According to HSE06 on r2SCAN geometries, an O atom (bonded to 1 In, 2 Ga and 1 Zn; 2.90 Å from the defect) at two interstitial H from a split H2 (charge 0; as one H on metal and a hydroxyl; the metals nearest to either H are Zn at 1.6 Å, Ga at 2.4 Å, Zn at 2.5 Å, Ga at 2.6 Å and Zn at 2.7 Å) in amorphous InGaZnO4 of low density (5.53 g/cm³) (remark: such values missed their lab check; a learned potential made the glass) has a C_Q(¹⁷O) of -2.67 MHz. At the r2SCAN level, interstitial titanium in tantalum mononitride (P-62m, No. 189) (remark: not checked against measurements; may not be converged with the cell's size) shows a heat of solution of Ti from bulk titanium of 8.33 eV. According to CCSD(T)//ωB97X-D3(BJ), the gas-phase dissociative ionization e⁻ + PCl2(NHtBu) → PCl(NHtBu) + Cl⁺ + 2 e⁻ (remark: not checked against measurements) has a thermodynamic threshold energy at 0 K of 16.35 eV. According to ωB97M(2) with measured sublimation enthalpies, the reaction Cu(hfac)(vtms)(g) + 1/2 AlH3(N(CH3)3)(g) → Cu(s) + 1/2 AlH2(hfac)(g) + 1/2 Hhfac(g) + vtms(g) + 1/2 N(CH3)3(g) (Hhfac: hexafluoroacetylacetone (enol), hfac: hexafluoroacetylacetonate, vtms: vinyltrimethylsilane, SiC5H12) (remark: the same calculation in ωB97M-V missed its lab check) has a ΔH_rxn(298 K) of -0.11 eV. At the PBEsol on HSE06 geometries level, an O vacancy (charge 0; at the interface; nearest its centre are Hf at 2.1 Å, Al at 2.2 Å and Zr at 2.2 Å) in a stack of orthorhombic Hf0.5Zr0.5O2(100)/amorphous Al2O3 stack (remark: atoms' shifts narrowly missed their lab check; one small model of the interface; the alloy is an ordered stand-in) shows an initial-state shift in the 1s binding energy of one oxygen atom caused by the defect centered 2.6 Å away of 0.12 eV, an initial-state O 1s BE shift due to the defect for the atom with the lower of 2 distinct values 2.7 Å from its center of 0.12 eV, an initial-state ΔBE(O 1s) due to the defect (single atom, higher ΔBE of 2 site types 2.7 Å from defect center) of 0.25 eV, an initial-state shift in the 2p binding energy of one aluminum atom caused by the defect centered 2.8 Å away of -0.03 eV, a mean defect-induced chemical shift of the oxygen 1s binding energy (initial state, 2 atoms at 2.8 Å from the defect centre) of -0.01 eV and an initial-state shift in the 1s binding energy of one oxygen atom caused by the defect centered 3.1 Å away of 0.02 eV. According to r2SCAN+rVV10//rev-vdW-DF2, the reaction Si3H8* → SiH3SiH2* + SiH3* on Si-terminated tetragonal WSi2(112) precovered with 9.6 CO per nm² (1.24 nm² cell) (remark: the same calculation in rev-vdW-DF2 missed its lab check on clean surfaces' barriers; the layer has a lower arrangement that the search missed; the surface itself rearranges; counts from the reactant's rearranged layer; the search may have missed a lower arrangement of the layer; may include a further rebuilding of the surface; the layer is metastable; a lower path may have been missed; no saddle, and the path may rise further) has an apparent barrier along the proposed path, referenced to the gas-phase reactant of 2.51 eV. According to HSE06, silver replacing zinc complexed with fluorine replacing oxygen in wurtzite zinc(II) oxide (P6_3mc, No. 186) (charge +1, spin 1/2, about Cs symmetry, nucleus: Ag with 3 O at 2.05 to 2.14 Å, part of the defect and with the most spin) (remark: transition-metal guests' couplings missed their lab check; the orbital term is left out, and may be large) has a ¹⁰⁷Ag A-tensor principal component (smallest in magnitude) of 47.9 MHz, an intermediate-magnitude principal value of the ¹⁰⁷Ag hyperfine tensor of 56.9 MHz, a largest-magnitude principal value of the ¹⁰⁷Ag hyperfine tensor of 136 MHz and a core-polarisation contribution to the isotropic ¹⁰⁷Ag hyperfine constant of 16.0 MHz. According to r2SCAN, lead replacing aluminum in ordered AlSb0.125As0.875 (F-43m, No. 216) (an ordered alloy, on the 16e site with 4 As neighbours at a mean 2.48 Å) has a d_min(Pb–As), q = -1 of 2.82 Å and a distance of the Pb atom from the lattice site, charge -1 of 0.41 Å. At the PBEsol ΔSCF on HSE06 geometries level, a Hf atom (bonded to 7 O at 2.03 to 2.35 Å; 2.8 Å from the defect's centre; 3.1 Å into the amorphous HfO2 from the interface) at an O vacancy with added H (charge +1; 1.7 Å into the amorphous HfO2 from the interface) in a stack of HfO2-on-silicon system with (001) substrate orientation (remark: atoms' shifts narrowly missed their lab check; one small model of the interface; atoms move off their sites; the passivant doesn't stay bonded at the defect; the frozen core made Hf's shifts 21% too large in test molecules) shows a Hf 4f CLS vs. the same atom with the defect absent of 0.22 eV, a Hf 4f core-level shift in the initial-state approximation, with respect to the same atom in the absence of the defect of 0.29 eV and a final-state (screening) contribution to the Hf 4f binding energy shift relative to the same atom in the defect-free structure of -0.07 eV. At the rev-vdW-DF2 level, an adlayer of atomic O on Al/Cu-terminated θ-CuAl2(101) (1.41 nm² cell) (remark: the surface itself rearranges; the thin slab's top layer has slid) shows a WF at 12.8 per nm² of 4.84 eV and an average net Bader charge on each adsorbate at 12.8 nm^-2 of -1.66 e. At the transition-state theory on PBEsol with r2SCAN+rVV10's prefactor level, one adsorbed Nb atom on an Al(111) substrate (remark: the same calculation in r2SCAN+rVV10 missed its lab check on barriers; functionals disagree on its spin; only a scale, as the barrier is under 3 kT) shows a k_hop per path along the easiest direction (T = 250 °C) of 2e+11 s⁻¹ and a k_hop per path along the easiest direction (T = 400 °C) of 3.6e+11 s⁻¹. According to transition-state theory on ωB97M-V//r2SCAN+rVV10, the reaction H2O(g) + Cl* → OH* + HCl(g) (exchange with a surface group; the molecule's H atom bonds to the surface group's Cl atom, and the rest of the molecule stays on the surface) at a surface Al atom on otherwise adsorbate-free AlN(10-10) surface (a neighbouring N bears H, 1.23 nm² cell) (remark: not checked against measurements; a barrierless path may exist; the products lie above the transition state; the saddle may be that of another motion) has a log10 r (r in s⁻¹ per free site), from the gas phase at 1 Torr and 1100 °C of 2.0, a log10 r (r in s⁻¹ per free site), from the gas phase at 1 Torr and 1350 °C of 2.2 and a log10 r (r in s⁻¹ per free site), from the gas phase at 1 Torr and 1600 °C of 2.4. According to r2SCAN-D4/SMD//B3LYP-D4, the breaking of the Si–O bond by an aqueous H2PO4⁻ ion in a Si(NH2)2(OH)-OSiH3 cluster representing silicon oxynitride (3 further explicit waters, etchant at 1 mol/L, associative path) (remark: this method missed its lab check; probably overstates the barrier, as another protonated group would leave first) has an effective activation Gibbs energy at 25 °C (maximum rise above the lowest preceding minimum, reactants and off-path minima included) of 60.9 kJ/mol and a log10 of the Eyring rate constant per bond (s⁻¹) at 25 °C and 1 M etchant of 2.1. According to PBEsol ΔSCF on r2SCAN+rVV10 geometries, a C atom (bonded to 3 H and N; one of 8 alike) of intact adsorbed Sn(NMe2)4 on clean (010) face of orthorhombic NiSi (Pnma, shortest axis b) (coverage 0.44 per nm²) (remark: its lab check passed, but had no case like this; the thin slab distorts; the surface is metastable, as it has a lower form; at best metastable, as a reacted form is lower; a charge-transfer final state, so the main line may lie higher) has a C 1s core-level binding energy (CLBE, Fermi-level reference, aligned to one measured peak) of 285.21 eV. According to HSE06 ΔSCF on r2SCAN+rVV10 geometries, a Si atom (in a molecule with no bond to the surface; bonded to N and 3 C) of intact adsorbed SiMe3(NEt2) on hydroxylated α-Al2O3(0001) surface with 15.3 bridging OH groups per nm² (coverage 0.73 per nm²) (remark: its lab check passed, but had no case like this) has a Si 2p3/2 binding energy (referenced to the vacuum level of the adsorbate-free surface, calibrated to one measured line) of 105.17 eV. According to DD-PBE0 on HSE06 geometries, Sr on Hf's site next to interstitial H in monoclinic HfO2 (P21/c) (charge 0, spin 1/2, about C1 symmetry, nucleus: Hf with 7 O at 2.02 to 2.44 Å, 2.03 Å from the atom with the most spin) (remark: this charge is never the stable one) has a ∫(ρ↑ − ρ↓) dV over the atom's Voronoi cell of -0.015 electrons. At the HSE06 on r2SCAN geometries level, a Ga atom (bonded to 4 O; 3.95 Å from the defect) at an O vacancy (charge +2; the missing O was bonded to 1 In, 1 Ga and 2 Zn; nearest metals In at 2.2 Å, Zn at 2.3 Å, Ga at 2.5 Å, Zn at 2.6 Å and In at 3.6 Å) in amorphous phase of In-Ga-Zn-O with 3:2:1 cation stoichiometry (remark: such values missed their lab check; a learned potential made the glass; includes a lasting rearrangement of the glass) shows a NQCC C_Q for Ga-71 of 13.2 MHz. At the RPBE on r2SCAN geometries level, scandium replacing nickel in dinickel silicide (Pnma, No. 62) (the lowest of the inequivalent sites) (remark: not checked against measurements) shows a solution energy of Sc relative to bulk Sc and bulk Ni of 0.37 eV. At the rev-vdW-DF2 level, the reaction Zr(CH3NCH2)(N(CH3)2)3* → Zr(N(CH3)2)3* + CH3NCH2* on Al-terminated D023-ZrAl3(110) shows a Zr-N bond length in the transition state (breaking bond) of 3.15 Å, a magnitude of the imaginary vibrational wavenumber at the saddle point, slab kept rigid of 78 1/cm, a Q_ads^TS (Bader, net) of -1.65 e and a zero-point energy correction to the forward activation energy of -0.03 eV. At the r2SCAN+rVV10 on rev-vdW-DF2 geometries level, an ordered monolayer of the phosphonic acid C12H27O3P (R-PO(OH)2 → RPO3H* + ½ H2, R = dodecyl) on clean (110) facet of RuAl (remark: not checked against measurements; r2SCAN+rVV10's magnetism here may be an artefact; a small difference, which magnifies errors) shows an energy change per molecule added on taking the packing density from 3.19 to 3.99 per nm² (negative if energy is released) of -2.0 eV. At the RPBE on r2SCAN geometries level, vacancy-mediated migration of sodium in ruthenium monosilicide (Pm-3m, No. 221) (on Si's site, paired with a vacancy of Si, rich limits set by the pure elements or spontaneous vacancies, ignoring other compounds) (remark: the same calculation in r2SCAN missed its lab check; may not be converged with the cell's size; diffusion in real samples may be far faster) shows a Ru-rich activation energy for diffusion via equilibrium vacancies of 2.36 eV and a Si-rich activation energy for diffusion via equilibrium vacancies of 2.83 eV. According to r2SCAN with HSE06 band edges, cerium replacing strontium in cubic strontium titanium oxide (with the pure elements as reservoirs) (remark: not checked against measurements) has a defect formation energy at mid-gap of -2.66 eV and a stable charge state q at midgap E_F of 2 e. According to r2SCAN molecular dynamics, one impact of a neutral 50 eV Ar atom on rearranged form of amorphous Si3N4 with F and NH (incident along the normal, on a line that passes 0.33 Å from H 1.0 Å below the top and 0.78 Å from N 1.8 Å below the top, slab at 0 K) (remark: one trajectory, not a mean; a learned potential made the glass) has a closest-approach distance r_min of the projectile to any fluorine atom of 2.16 Å, a closest-approach distance r_min of the projectile to any hydrogen atom of 1.30 Å, a closest-approach distance r_min of the projectile to any nitrogen atom of 1.67 Å, a closest-approach distance r_min of the projectile to any silicon atom of 1.83 Å, a maximum recoil energy of any Si target atom of 2.78 eV and a maximum recoil energy of any N target atom of 8.54 eV. At the rev-vdW-DF2 level, the band of the Si-O stretch of OH bonded to Si (mixed with the bend of OH bonded to Si; motion of the slab's own bonds; 6 modes per cell) at the reacting site before the step O-H* + HfCp2Me2 → O-Hf(C5H5)2Me* + CH4 on hydroxylated α-cristobalite SiO2(101) (single silanols, 4.9 OH/nm²) (1.6 nm² cell) (remark: not checked against measurements) shows an I_IR per cell (E ⊥ surface) of 400 km/mol.